According to r2SCAN+SOC, a (10-10)-oriented surface of ThNF (R-3m, No. 166) (5.7-Å-thick slab) has an E_surf of 1.53 J m⁻².
According to PET-MAD-S 1.6 (machine-learned potential), the (0001) surface of IrPd3As8 (R-3) (6.9 Å film) (remark: doubtful: the cells may differ in a second way, such as a distortion that only some of them made, so their differences needn't come from the stated change) has an E_surf of 1.40 J m⁻².